DFT results

crystal, symmetry, system, method, remark, smallest eigenvalue of the on-site force-constant matrix of S [eV/Å²], S self-force constant in the principal direction of intermediate stiffness [eV/Å²], maximum principal value of the onsite force-constant tensor Φ_ii of the sulfur atom [eV/Å²]
wurtzite gallium(III) nitride, No. 186, "substitutional S on the N site, in the q = +1 charge state", HSE06, -, 16.5, 16.5, 16.7
4H-SiC, P63mc, "S on C's site, 4H polytype, hexagonal (h) C site, neutral", HSE06, "from a small supercell, whose images affect the defect strongly", 13.6, 21.1, 21.2